- Si dangling bond (backed by three O) with added H near the interface of SiO2 on Si0.75Ge0.25(001) strained to Si, in the amorphous SiO2, 3.6 Å away from interface 2: HISS (remark: one site in one model; shallow levels aren't counted; a lower structure may be missing) charge state stable throughout the band gap of Si0.75Ge0.25 0.00 e